{"compound": "RhAl4", "space_group": "I4/m, #87", "method": "MACE-MPA-0 (machine-learned potential)", "Hill-averaged shear modulus G_H [GPa]": 33.74, "isotropic Young's modulus in the Voigt–Reuss–Hill (VRH) scheme [GPa]": 93.08, "elastic constant C11 [GPa]": 183.2, "elastic constant C12 [GPa]": 102.2, "elastic constant C13 [GPa]": 103.2, "elastic constant C33 [GPa]": 175.1}
{"compound": "FeNiPd3Au", "space_group": "Pmmm, #47", "system": "1/1 SL", "method": "PET-OMat-S (machine-learned potential)", "Hill-averaged shear modulus G_H [GPa]": 56.41, "isotropic Young's modulus in the Voigt–Reuss–Hill (VRH) scheme [GPa]": 150.8, "Hill-averaged Poisson ratio": 0.336, "aggregate compressional wave velocity V_P [km s⁻¹]": 4.376, "polycrystalline transverse sound velocity [km s⁻¹]": 2.173, "Debye temperature from elastic constants [K]": 297.0}
{"compound": "FrKAu2Te2", "space_group": "P-3m1, #164", "method": "DFT-PBEsol", "Hill-averaged shear modulus G_H [GPa]": 14.22, "isotropic Young's modulus in the Voigt–Reuss–Hill (VRH) scheme [GPa]": 37.13, "elastic constant C11 [GPa]": 79.30, "elastic constant C12 [GPa]": 50.27, "elastic constant C13 [GPa]": 11.63, "elastic constant C33 [GPa]": 31.40}
{"compound": "Mg2PtCu3", "space_group": "R-3m, #166", "method": "MACE-MPA-0 (machine-learned potential)", "Hill-averaged shear modulus G_H [GPa]": 47.76, "isotropic Young's modulus in the Voigt–Reuss–Hill (VRH) scheme [GPa]": 124.6, "elastic constant C11 [GPa]": 167.8, "elastic constant C12 [GPa]": 69.22, "elastic constant C13 [GPa]": 69.91, "elastic constant C33 [GPa]": 204.0}
{"compound": "BaSrSb4", "space_group": "Pm, #6", "system": "1/1 SL", "method": "PET-OMat-S (machine-learned potential)", "Hill-averaged shear modulus G_H [GPa]": 17.10, "isotropic Young's modulus in the Voigt–Reuss–Hill (VRH) scheme [GPa]": 42.91, "highest Γ-point phonon frequency of the simulation cell [cm^-1]": 138.8, "Hill-averaged Poisson ratio": 0.255, "aggregate compressional wave velocity V_P [km s⁻¹]": 3.022, "polycrystalline transverse sound velocity [km s⁻¹]": 1.734}
{"compound": "Ta2GaC", "space_group": "R3m, #160", "method": "PET-MAD-S 1.6 (machine-learned potential)", "Hill-averaged shear modulus G_H [GPa]": 98.57, "isotropic Young's modulus in the Voigt–Reuss–Hill (VRH) scheme [GPa]": 247.9, "elastic constant C11 [GPa]": 280.7, "elastic constant C12 [GPa]": 99.18, "elastic constant C13 [GPa]": 117.9, "elastic constant C33 [GPa]": 306.8}
{"compound": "VSnO4", "space_group": "P-421m", "system": "2 + 2 superlattice", "method": "MACE-MPA-0 (machine-learned potential)", "Hill-averaged shear modulus G_H [GPa]": 87.19, "isotropic Young's modulus in the Voigt–Reuss–Hill (VRH) scheme [GPa]": 228.5, "Hill-averaged Poisson ratio": 0.311, "aggregate compressional wave velocity V_P [km s⁻¹]": 7.479, "polycrystalline transverse sound velocity [km s⁻¹]": 3.920, "Debye temperature from elastic constants [K]": 580.1}
{"compound": "Ti3Ag3Pt2", "space_group": "R-3m, #166", "system": "1/1 SL", "method": "EAM (force field)", "Hill-averaged shear modulus G_H [GPa]": 36.58, "isotropic Young's modulus in the Voigt–Reuss–Hill (VRH) scheme [GPa]": 100.6, "Hill-averaged Poisson ratio": 0.374, "aggregate compressional wave velocity V_P [km s⁻¹]": 4.113, "polycrystalline transverse sound velocity [km s⁻¹]": 1.843, "Debye temperature from elastic constants [K]": 243.0}